DFT results

When the (001) surface of rutile MgF2 in P42/mnm (13.8 Å film) is calculated with LDA, the conduction band minimum below the vacuum level is 1.59 eV.